Simulation summary

Crystal & Space group & Case & Theory & Result \\
\hline
rhombohedral As$_{2}$HgRu & R3m & - & PBE & DOS within ~0.2 eV of E$_{F}$ 0.818 states/eV per atom; Fermi velocity averaged over the Fermi surface 3.680 10⁵ m/s \\
α-tungsten disilicide & - & biaxially strained by -2% in the (001) plane & PBE & DOS within ~0.2 eV of E$_{F}$ 0.101 states/eV per atom; strain energy per atom 18.68 meV/atom; mean in-plane stress σ$_{∥}$ (positive = tensile) -10.96 GPa \\
K2FeCoSe4 & C2 & +2.4% biaxial strain in the (001) plane & PBEsol & DOS within ~0.2 eV of E$_{F}$ 0.490 states/eV per atom; spin polarisation in the vicinity of the Fermi level 87.40 %; maximum site-projected spin moment 2.700 μ_B \\
cubic Fe$_{3}$NRh & Pm-3m & - & LDA & DOS within ~0.2 eV of E$_{F}$ 1.258 states/eV per atom; spin polarisation in the vicinity of the Fermi level -6.75 %; maximum site-projected spin moment 1.837 μ_B \\
Se$_{4}$SnZr & - & 2D form, in-plane uniaxial ε = +2%, ⊥ shortest lattice translation, other dimensions kept constant & PBEsol & DOS within ~0.2 eV of E$_{F}$ 0.196 states/eV per atom; strain energy per atom 2.621 meV/atom; uniaxial stress (tension positive) 1.045 N/m \\
tetragonal lanthanum nickel borocarbide & I4/mmm & - & r²SCAN & DOS within ~0.2 eV of E$_{F}$ 0.361 states/eV per atom \\
rhombohedral CuInO$_{3}$ & R3m & - & PBEsol & DOS within ~0.2 eV of E$_{F}$ 0.384 states/eV per atom \\
tetragonal Fe$_{6}$NiPt & P4/mmm & biaxially strained by -0.75% in the (110) plane & PBEsol & DOS within ~0.2 eV of E$_{F}$ 1.007 states/eV per atom; spin polarisation in the vicinity of the Fermi level -56.13 %; maximum site-projected spin moment 2.681 μ_B; strain energy per atom 1.024 meV/atom; mean in-plane stress σ$_{∥}$ (positive = tensile) -1.660 GPa \\